DFT results

| crystal | system | functional | remark | result |
|---|---|---|---|---|
| hydroxylated monoclinic HfO2(-111), with 2.3 terminal OH and 2.3 bridging OH per nm² | Zn atom (bonded to 2 C, and to 2 O of the surface) of intact adsorbed ZnEt2, coverage 0.76 per nm² | r²SCAN ΔSCF on r²SCAN+rVV10 geometries | its lab check passed, but had no case like this; its calibration, in a metal, may not carry over | zinc 2p3/2 ionisation energy referred to the adsorbate-free surface's vacuum level after calibration against a single measured line 1026.17 eV |
| clean amorphous InGaZnO<sub>4</sub> | surface Zn atom (bonded to 3 O, and to Cl of the adsorbate; 2.7 Å below the adsorbate-free surface's top heavy atom) beside intact adsorbed BCl3, surface concentration Γ = 0.86 nm⁻² | HSE06 ΔSCF on r²SCAN+rVV10 geometries | its lab check passed, but had no case like this; one small patch, and a learned potential made the glass; partly dissociated, with a bond stretched by over 18%; its calibration, in a metal, may not carry over; at best metastable, as a reacted form is lower | zinc 2p3/2 ionisation energy referred to the adsorbate-free surface's vacuum level after calibration against a single measured line 1027.52 eV |
| gaseous diisopropylzinc (Zn(iPr)2) | Zn atom (bonded to 2 C), isolated-molecule calculation | PBEsol ΔSCF on r²SCAN+rVV10 geometries | its lab check passed, but lacked some of these elements; its calibration, in a metal, may not carry over | vacuum-referenced Zn 2p3/2 core-level binding energy calibrated against one experimental peak 1028.18 eV |
| clean Mo(110) | Zn atom (bonded to 2 C, and to 4 Mo of the surface) of intact adsorbed ZnEt2, surface concentration Γ = 0.89 nm⁻² | r²SCAN ΔSCF on r²SCAN+rVV10 geometries | its lab check passed, but had no case like this; its calibration, in a metal, may not carry over; at best metastable, as a reacted form is lower | Zn 2p3/2 core-level binding energy (CLBE, Fermi-level reference, aligned to one measured peak) 1021.17 eV |
| (0001) face of wurtzite-structure ZnO after hydroxylation, carrying 5.6 OH bridges per nm² | Zn atom (in C2H5O3Zn; bonded to C, and to 2 O of the surface) of the adsorbed product of the step O-ZnEt* + O3 → O-Zn(CH2CH2-OOOH)* (earlier: ZnEt2 binds at O-H and loses Et as C2H6), surface concentration Γ = 0.92 nm⁻² | PBEsol ΔSCF on r²SCAN+rVV10 geometries | its lab check passed, but had no case like this; the slab has an unscreened polarization field; the slab's own field lowers the top's lines by roughly 0.2 eV against the substrate's; its calibration, in a metal, may not carry over; the product may have lower forms | zinc 2p3/2 ionisation energy referred to the adsorbate-free surface's vacuum level after calibration against a single measured line 1024.86 eV |
| amorphous HfO<sub>2</sub> film on amorphous InGaZn<sub>4</sub>O<sub>7</sub> | mean line of the regular Zn atoms inside the amorphous InGaZn4O7 in a stack | HSE06 ΔSCF | one small model of the interface | Zn 2p3/2 BE vs. amorphous InGaZn<sub>4</sub>O<sub>7</sub> VBM (calibrated to one measured line) 1019.28 eV |
| clean Ru(0001) | Zn atom (bonded to 3 Ru of the surface) of the adsorbed product of the step ZnEt* → Zn* + Et* (earlier: ZnEt2 dissociates at its bond to Et), surface concentration Γ = 0.99 nm⁻² | PBEsol ΔSCF on r²SCAN+rVV10 geometries | its lab check passed, but had no case like this; its calibration, in a metal, may not carry over; the product may have lower forms | Zn 2p3/2 core-level binding energy (CLBE, Fermi-level reference, aligned to one measured peak) 1021.22 eV |
| bare Cu(111) | Zn atom (bonded to 2 Cl, and to 3 Cu of the surface) of intact adsorbed ZnCl2, coverage 1.14 per nm² | r²SCAN ΔSCF on r²SCAN+rVV10 geometries | its lab check passed, but had no case like this; its calibration, in a metal, may not carry over; at best metastable, as a reacted form is lower | Zn 2p3/2 core-level binding energy (CLBE, Fermi-level reference, aligned to one measured peak) 1021.62 eV |
| Ir(111)-(2×2) with 0.25 ML of O in fcc sites | Zn atom (in C2H5Zn; bonded to C, and to 3 Ir of the surface) of reacted ZnEt2 (split into C2H5Zn (on Ir) and C2H5 (on Ir)), surface concentration Γ = 0.98 nm⁻² | RPBE ΔSCF on r²SCAN+rVV10 geometries | its lab check passed, but had no case like this; its calibration, in a metal, may not carry over; other products may be lower | Zn 2p3/2 core-level binding energy (CLBE, Fermi-level reference, aligned to one measured peak) 1020.93 eV |
| clean (0001)-oriented α-Al<sub>2</sub>O<sub>3</sub> surface | Zn atom (in C2H5Zn; bonded to C, and to 3 O of the surface) of reacted ZnEt2 (split into C2H5Zn (on O) and C2H5 (on Al)), surface concentration Γ = 0.73 nm⁻² | HSE06 ΔSCF on r²SCAN+rVV10 geometries | its lab check passed, but had no case like this; its calibration, in a metal, may not carry over; other products may be lower | zinc 2p3/2 ionisation energy referred to the adsorbate-free surface's vacuum level after calibration against a single measured line 1026.71 eV |